Simulation summary

With DFT-r2SCAN, we obtain for rhombohedral WRu<sub>2</sub>Co [#166] a volume of 14 Å³ per atom. With SCAN, we obtain for tetragonal NbTi<sub>4</sub>N<sub>5</sub> [#139] a density of states within about 0.2 eV of the Fermi level of 0.407 states/eV per atom. With LMBJ, we obtain for K2TeO4 [I4/mmm] (on the lattice of Rb2TeO4) (remark: doubtful) a hole mass (harmonic mean over directions) of 4.308 m_e. With PET-OMat-S (machine-learned potential), we obtain for monoclinic KRbCd<sub>2</sub>Ir<sub>2</sub>Cl<sub>12</sub> [#5] (-1% uniaxial strain parallel to [100]) a volume of 30 Å³ per atom.